Simulation summary

Ca3N2 in P-1, #2 / r²SCAN / volume 18.5 A^3/atom
Fe2VAl in Fm-3m, (111) surface, no spin / r²SCAN (remark: may be polar) / surface formation energy 3.89 J/m²
Ta2CSe in R-3m / r²SCAN / shear modulus G 57 GPa / modulus of elasticity in tension 138 GPa
COZr6 in R32, #155 / r²SCAN / bulk modulus B 129 GPa
NiO24Ti11 in Immm, #71 / r²SCAN+U / shear modulus G 117 GPa / modulus of elasticity in tension 301 GPa
MgHgSi2P4 in I-4 / r²SCAN+rVV10 / E_form -0.32 eV per atom
IO7Ta3 in Cmcm, #63 / DD-r²SCANH with spin-orbit coupling / calculated band gap 2.12 eV
N2WY2 in P4/nmm, #129 / r²SCAN / E_form -1.46 eV per atom
Al2Ir4Sb3Ta3 in Fmm2, #42 / r²SCAN+rVV10 / E_form -0.64 eV per atom
Bi2HgIr9Sn8 in P-3m1, #164 / r²SCAN / E_form -0.17 eV per atom
Ru2NbO6 in Pmmn, (010) surface, slab: large / r²SCAN / DFT-r2SCAN adsorption energy of atomic hydrogen 0.11 eV
CsCu8Ge8Tb3 in P4/mmm, #123 / r²SCAN / volume 18.6 A^3/atom